Simulation summary

* Mg₃CdZn₂O₆ (space group Cm): DFT (PBEsol) formation energy -2.01 eV/atom